* monoclinic La2AgTiO6 in P21/c: HSE06 hybrid DFT largest atomic moment 0.41 μB, magnetisation 0.00 T
* cubic PbPtSe in P213: r2SCAN meta-GGA net magnetic moment 0.00 μB per atom